First-principles data

[r²SCAN] Ca3LaZn8 (No. 156): stiffness coefficient c11 = 98.2 GPa, stiffness coefficient c12 = 32.9 GPa, stiffness coefficient c13 = 30.5 GPa, stiffness coefficient c33 = 117 GPa, stiffness coefficient c44 = 29.7 GPa, stiffness coefficient c14 = -1.2 GPa
[r²SCAN] Ca3ScZn4 (P4/mmm): shear modulus μ = 31.1 GPa, elastic modulus (E) = 75.7 GPa, Poisson's ratio ν = 0.22, calculated density = 3.91 g cm⁻³, inverse volume compressibility = 44.7 GPa, universal anisotropy = 0.62
[r2SCAN+U] KAgUCl6 (No. 163): U–Cl nearest-neighbor distance = 2.65 angstrom, Ag–Cl nearest-neighbor distance = 2.76 angstrom, K–Cl nearest-neighbor distance = 3.14 angstrom
[r2SCAN+rVV10] C6H8N10S2Zn (No. 2): electron band mass = 7.90 mₑ
[r2SCAN+rVV10] Rb4Na2BiSb (No. 187): enthalpy of formation = -0.53 eV per atom
[r²SCAN] Rh3Pb2Se2 (R-3m): average Rh Bader charge = -0.16 e, average Pb Bader charge = 0.69 e, average Se Bader charge = -0.45 e
[r²SCAN] HfRhPdZn (F-43m): real part of the dielectric function at 633 nm = -2.0, dielectric loss factor ε″ at 633 nm wavelength = 9.7
[r²SCAN] BaPtSnSi2 (I4mm): per-atom electron population of the occupied Sn(5p) states = 2.9, occupied Sn 5p band center relative to the Fermi level = -3.26 eV, per-atom electron population of the occupied Si(3p) states = 2.9, occupied Si 3p band center relative to the Fermi level = -3.41 eV
[r²SCAN] LaIrO3 (No. 62), 193Ir Mössbauer effect: isomeric shift of iridium referred to Ir metal = -2.25 mm/s
[r2SCAN+U] NiTiTeO6 (No. 163): bulk elastic modulus = 150 GPa
[r²SCAN] La6Rh2IrN (No. 146): mean imaginary dielectric constant ε₂ due to interband transitions at wavelengths of 800 to 2500 nm = 32
[HSE06] BaMgSbF7 (No. 14): calculated E_g^dir = 6.23 eV, calculated energy gap including spin-orbit interaction = 6.11 eV, calculated lowest direct energy gap with spin–orbit effects = 6.17 eV